{"compound": "BaAl2(CO3)2(OH)4·3H2O", "space_group": "P-1", "method": "r2SCAN+rVV10", "bulk/shear modulus ratio": 1.98, "longitudinal speed of sound [km/s]": 5.24, "transverse sound velocity [km/s]": 2.88, "average sound speed v_avg [km/s]": 3.21, "Θ_D [K]": 464, "minimum lattice contribution to the thermal conductivity [W/m·K]": 1.4}
{"compound": "La6CO2N3", "space_group": "C2/m", "method": "r²SCAN", "remark": "metallic, and in good metals electrons carry most of the heat", "bulk/shear modulus ratio": 1.86, "longitudinal speed of sound [km/s]": 5.58, "transverse sound velocity [km/s]": 3.12, "average sound speed v_avg [km/s]": 3.48, "Θ_D [K]": 391, "minimum lattice contribution to the thermal conductivity [W/m·K]": 0.94}